{"compound": "monoclinic Cd2MgTe3", "space_group": "Cc", "system": "H interstitial", "method": "the study of a defect (r2SCAN+rVV10, against HSE06's band edges)", "defect formation energy E_f (EF at midgap, most favorable chemical potentials) [eV]": 1.96}
{"compound": "Zn4Ta2O9", "space_group": "P-3c1", "system": "Se on Ta's site", "method": "the study of a defect (r2SCAN, against HSE06's band edges)", "defect formation energy E_f (EF at midgap, most favorable chemical potentials) [eV]": 1.34}
{"compound": "monoclinic Mo3Bi10O24", "space_group": "C2", "system": "Cu interstitial", "method": "the study of a defect (r2SCAN, against HSE06's band edges)", "defect formation energy E_f (EF at midgap, most favorable chemical potentials) [eV]": 1.02, "formation energy of interstitial Cu at mid-gap, referenced to elemental Cu [eV]": 1.02}
{"compound": "monoclinic In2Cs2Sb3", "space_group": "P2_1/c", "system": "Li interstitial", "method": "the study of a defect (r2SCAN+rVV10, against HSE06's band edges)", "defect formation energy E_f (EF at midgap, most favorable chemical potentials) [eV]": 0.37, "interstitial formation energy at mid-gap (elemental reference) [eV]": -0.46}
{"compound": "In4As3P", "space_group": "Pmm2", "system": "interstitial Na", "method": "the study of a defect (r2SCAN+rVV10, against HSE06's band edges)", "defect formation energy E_f (EF at midgap, most favorable chemical potentials) [eV]": 0.19, "interstitial formation energy at mid-gap (elemental reference) [eV]": -0.51}
{"compound": "MgO", "system": "Be interstitial", "method": "the study of a defect (r2SCAN, against HSE06's band edges)", "defect formation energy E_f (EF at midgap, most favorable chemical potentials) [eV]": 2.15, "interstitial formation energy at mid-gap (elemental reference) [eV]": 2.15}
{"compound": "monoclinic ZrO2", "space_group": "P2_1/c", "system": "Mg incorporated on the Zr sublattice", "method": "the study of a defect (r2SCAN, against HSE06's band edges)", "defect formation energy E_f (EF at midgap, most favorable chemical potentials) [eV]": 0.51}
{"compound": "monoclinic Ti3Pb2O8", "space_group": "C2/m", "system": "Na interstitial", "method": "the study of a defect (r2SCAN+rVV10, against HSE06's band edges, with one trapped carrier's self-interaction removed)", "defect formation energy E_f (EF at midgap, most favorable chemical potentials) [eV]": 0.75, "interstitial formation energy at mid-gap (elemental reference) [eV]": -1.03}
{"compound": "orthorhombic Ti2CaO5", "space_group": "Pmmn", "system": "Al incorporated on the Ti sublattice", "method": "the study of a defect (r2SCAN, against HSE06's band edges)", "defect formation energy E_f (EF at midgap, most favorable chemical potentials) [eV]": 1.36}
{"compound": "T2-Al2MgC2", "space_group": "P-3m1", "system": "B incorporated on the C sublattice", "method": "the study of a defect (r2SCAN+rVV10, against HSE06's band edges)", "defect formation energy E_f (EF at midgap, most favorable chemical potentials) [eV]": 1.11}
{"compound": "pyrochlore La2Hf2O7", "space_group": "Fd-3m", "system": "interstitial Cu", "method": "the study of a defect (r2SCAN, against HSE06's band edges)", "defect formation energy E_f (EF at midgap, most favorable chemical potentials) [eV]": 2.50, "interstitial formation energy at mid-gap (elemental reference) [eV]": 2.50}
{"compound": "monoclinic Bi2Ba2O5", "space_group": "P2_1/c", "system": "Ag interstitial", "method": "the study of a defect (r2SCAN, against HSE06's band edges)", "defect formation energy E_f (EF at midgap, most favorable chemical potentials) [eV]": 2.10, "formation energy of interstitial Ag at mid-gap, referenced to elemental Ag [eV]": 2.10}